DFT results

Task: estimate the r2SCAN+U+rVV10 result for HgMn5Cl12 (C2/m).
Answer: magnetisation μ0M 0.14 T